As5 Mg4 Sb3 in Cm / r²SCAN+rVV10 / crystallographic density Dx: 4.94 g/cc / cohesive energy per atom: 2.94 eV per atom / total density of states (TDOS) at EF: 0.032 per eV per atom